Simulation summary

[ωB97X-D3(BJ)] gaseous GeCl(NH2)2⁻, singlet, anion of: diamidochlorogermanium: zero-point energy = 1.408 eV, lowest harmonic wavenumber = 123 cm-1, highest harmonic wavenumber = 3597 cm-1
[ωB97X-D3(BJ)] gaseous NbF4, name: niobium tetrafluoride: zero-point energy = 0.225 eV, lowest harmonic wavenumber = 148 cm-1, highest harmonic wavenumber = 714 cm-1
[ωB97X-D3(BJ)] gaseous Ga(allyl)2, name: bis(allyl)gallium: zero-point energy = 3.801 eV
[ωB97X-D3(BJ)] gaseous CCl2BrI⁻, doublet, anion of: bromodichloroiodomethane: zero-point energy = 0.186 eV, lowest harmonic wavenumber = 60 cm-1, highest harmonic wavenumber = 793 cm-1
[ωB97X-D3(BJ)] gaseous TiBr3⁻, triplet, anion of: titanium tribromide: zero-point energy = 0.061 eV
[ωB97X-D3(BJ)] gaseous AlMe2(AsH3)⁻, singlet, anion of: (arsine)dimethylaluminium: zero-point energy = 2.517 eV
[ωB97X-D3(BJ)] gaseous SiH3(hfac)⁺, doublet, in loosely held pieces, cation of: (hexafluoroacetylacetonato)silane: zero-point energy = 2.412 eV
[ωB97X-D3(BJ)] gaseous Rh(EtCp)(C2H4), name: (ethylcyclopentadienyl)(ethylene)rhodium: zero-point energy = 5.315 eV
[ωB97X-D3(BJ)] gaseous AgO, name: silver monoxide: zero-point energy = 0.031 eV, harmonic wavenumber = 496 cm-1
[ωB97X-D3(BJ)] gaseous GeOF, name: fluorooxogermanium: zero-point energy = 0.099 eV
[ωB97X-D3(BJ)] gaseous V(NMe2)3⁺, doublet, cation of: tris(dimethylamido)vanadium: zero-point energy = 6.759 eV
[ωB97X-D3(BJ)] gaseous IrCl2Br2⁻, triplet, anion of: dibromodichloroiridium: zero-point energy = 0.109 eV, lowest harmonic wavenumber = 12 cm-1, highest harmonic wavenumber = 363 cm-1
[ωB97X-D3(BJ)] gaseous AsHMe⁺, singlet, cation of: hydrido(methyl)arsenic: zero-point energy = 1.159 eV, lowest harmonic wavenumber = 113 cm-1, highest harmonic wavenumber = 3205 cm-1
[ωB97X-D3(BJ)] gaseous W(NO), name: nitrosyltungsten (remark: a ground state's spin is unsure): zero-point energy = 0.187 eV
[ωB97X-D3(BJ)] gaseous Co2(CO)8, name: dicobalt octacarbonyl: zero-point energy = 1.866 eV
[ωB97X-D3(BJ)] gaseous Ni(C2Me2)(CO)3⁻, doublet, in loosely held pieces, anion of: (2-butyne)tricarbonylnickel: zero-point energy = 2.951 eV